DFT results

amorphous In-Ga mixed oxide with a molar In-to-Ga ratio of 1:2, O atom (bonded to 2 In and 1 Ga at 1.79 to 2.17 Å) (the higher in coupling of 2 such), quenched, defect-free, sample ID 3 | r2SCAN meta-GGA (remark: such values missed their lab check; a learned potential made the glass) | ¹⁷O quadrupolar coupling constant C_Q 5.56 MHz | EFG asymmetry parameter η 0.28
wurtzite-type GaN with lithium substituted on 16.7% and tantalum on 16.7% of the cation sites, zero pressure, one Ga32Li8Ta8N48 SQS, single-domain state | r2SCAN meta-GGA (remark: not checked against measurements) | e31 -0.35 C/m2 | e15 -0.18 C/m2 | thin-film piezoelectric stress constant e31,f (clamped) -0.72 C/m2